Within LDA, TiPtPb [F-43m, No. 216] is found to have a shear modulus (Hill average) of 48.41 GPa, a Young's modulus (Hill average) of 130.9 GPa, an elastic constant C11 of 201.3 GPa, an elastic constant C12 of 120.0 GPa and an elastic constant C44 of 54.38 GPa.